[PBEsol ΔSCF on r2SCAN+rVV10 geometries] bare α-Al2O3(0001), surface Al atom (bonded to 3 O, and to N of the adsorbate; 0.5 Å above the adsorbate-free surface's top heavy atom) beside the adsorbed product of the step SiMe3(NMe2) → SiMe3* + NMe2*, coverage 0.73 per nm² (remark: its lab check passed, but had no case like this; its calibration, in a metal, may not carry over; the product may have lower forms): binding energy Eb of the aluminum 2p3/2 level with respect to the vacuum level of the surface without adsorbates (calibrated to one measured line) = 77.05 eV